First-principles data

crystal  symmetry  method  remark  harmonic mean of the directional hole effective masses [mₑ]
GaCu2InO4  P2/m  DFT (PBE)  doubtful  1.217